At the r2SCAN level, a neutral Cu-on-Mn antisite defect (Cu_{Mn}) in MnCu2Ga intermetallic in No. 123 (supercell of 32 atoms) shows a DOS near E_F (about ±0.4 eV) of 0.348 states/eV per atom, a spin polarisation in the vicinity of the Fermi level of -4.16 %, a M_tot per cell of 3.45 μB and a largest local spin magnetic moment μ_spin of 3.841 μB.

At the r2SCAN+SOC level, a neutral Rh interstitial in YRh2As2 in P4/nmm (30-atom cell, from the pure elements) (remark: doubtful: it includes the strain energy of another functional's geometry) shows a formation enthalpy of 1.78 eV.